First-principles data

According to r²SCAN, FePt2Hg (space group P4/mmm) has a calculated band gap E_g of 0.00 eV.
When HgTe (F-43m) is measured, the band gap is 0.0 eV (300 K). At the HSE06 level, HgTe (space group P3221) shows a calculated band gap E_g of 1.21 eV.